Within r²SCAN, Ti substituting for Bi in rhombohedral BiAlO3 (R3c) (1 in 8) is found to have a unit cell dimension a of 5.341 Å, a c lattice constant of 13.29 Å, a mean dopant–neighbour distance over the 6 closest atoms of 2.179 Å and a ΔV/V (per-atom volumes) of -1.685 %. Within r²SCAN, a magnesium atom occupying a calcium lattice site (Mg_Ca) (site 3 of 3) in Sr-Ca-Cu compound SrCa3Cu4 (P3m1, #156) (substitution level 1/12) is found to have a unit cell dimension a of 4.155 Å, a c lattice constant of 14.63 Å, a mean dopant–neighbour distance over the 6 closest atoms of 2.836 Å and a ΔV/V (per-atom volumes) of -1.563 %. Within PBEsol, Au substituting for Fe in FePd2Ni5 (Pbam) (1 in 4) is found to have a unit cell dimension a of 5.107 Å, a unit-cell parameter b of 10.22 Å, a c lattice constant of 3.631 Å, a mean dopant–neighbour distance over the 12 closest atoms of 2.622 Å and a ΔV/V (per-atom volumes) of 1.613 %. Within r²SCAN, Hf substituting for Zr in ZrW2O8 (Pmn21) (1 in 4) is found to have a unit cell dimension a of 5.924 Å, a unit-cell parameter b of 7.295 Å, a c lattice constant of 9.191 Å, a mean dopant–neighbour distance over the 6 closest atoms of 2.066 Å and a ΔV/V (per-atom volumes) of -0.300 %. Within HSE06, Ca3MgO4 (Cmmm) is found to have a unit cell dimension a of 6.603 Å, a unit-cell parameter b of 9.329 Å and a c lattice constant of 3.303 Å. magnesium lead selenide (Mg2Pb5Se7) (P-1, #2) was studied in r²SCAN, where its unit cell dimension a equals 4.198 Å, its unit-cell parameter b equals 7.353 Å and its c lattice constant equals 12.84 Å. An aluminum atom occupying a nickel lattice site (Al_Ni) in sodium nickel oxide (Na2NiO2) (Immm, #71) (with 25% aluminum and -0.5% equibiaxial strain parallel to (100) in the ordered crystal's frame) was studied in PBEsol, where its unit cell dimension a equals 2.874 Å, its unit-cell parameter b equals 4.542 Å, its c lattice constant equals 9.367 Å, its mean dopant–neighbour distance over the 4 closest atoms equals 1.833 Å and its ΔV/V (per-atom volumes) equals 1.226 %. A beryllium atom occupying a chromium lattice site (Be_Cr) in AlB2-type chromium diboride (substitution level 1/8) was studied in r²SCAN, where its unit cell dimension a equals 2.961 Å, its c lattice constant equals 3.048 Å and its ΔV/V (per-atom volumes) equals -1.265 %. hafnium zirconium niobium nitride (HfZr4NbN6) (P3m1, #156) was studied in r²SCAN, where its unit cell dimension a equals 3.217 Å and its c lattice constant equals 15.73 Å. Within r²SCAN, a gold atom occupying a platinum lattice site (Au_Pt) in Mg-Pt-Pd compound Mg2PtPd (Cmmm, #65) (x_Au = 25%) is found to have a unit cell dimension a of 6.054 Å, a unit-cell parameter b of 6.953 Å, a c lattice constant of 2.998 Å, a mean dopant–neighbour distance over the 12 closest atoms of 2.860 Å and a ΔV/V (per-atom volumes) of 1.578 %. Within r²SCAN, Sc8In4Al4ON15 (R3m, #160) is found to have a unit cell dimension a of 6.266 Å and a c lattice constant of 30.81 Å. the Ag-Cu-Al compound Ag5CuAl4 (Pm, #6) was studied in r²SCAN, where its unit cell dimension a equals 2.892 Å, its unit-cell parameter b equals 4.511 Å and its c lattice constant equals 12.23 Å. A germanium atom occupying a silicon lattice site (Ge_Si) (next to 5 Si, 4 V and 1 W) in tantalum vanadium tungsten silicide (TaV2W2Si10) (I4/mmm, #139) (x_Ge = 10%) was studied in r²SCAN, where its unit cell dimension a equals 3.198 Å, its c lattice constant equals 39.51 Å, its mean dopant–neighbour distance over the 10 closest atoms equals 2.632 Å and its ΔV/V (per-atom volumes) equals 1.306 %. Within r²SCAN, a silicon atom occupying a sulfur lattice site (Si_S) (site 2 of 2) in scandium sesquisulfide (Sc2S3) (Fddd, #70) (substitution level 1/24) is found to have a unit cell dimension a of 7.443 Å, a unit-cell parameter b of 10.40 Å, a c lattice constant of 22.17 Å, a mean dopant–neighbour distance over the 4 closest atoms of 2.776 Å and a ΔV/V (per-atom volumes) of 0.420 %. Within r²SCAN, the Ta-Ir-Co compound TaIrCo (P63/mmc, #194) is found to have a unit cell dimension a of 4.232 Å and a c lattice constant of 5.330 Å. An antimony atom occupying a germanium lattice site (Sb_Ge) in manganese nickel germanide (Mn2Ni3Ge) (R-3m, #166) (substitution level 1/4) was studied in r²SCAN, where its unit cell dimension a equals 4.863 Å, its c lattice constant equals 11.39 Å, its mean dopant–neighbour distance over the 6 closest atoms equals 2.438 Å and its ΔV/V (per-atom volumes) equals 2.851 %.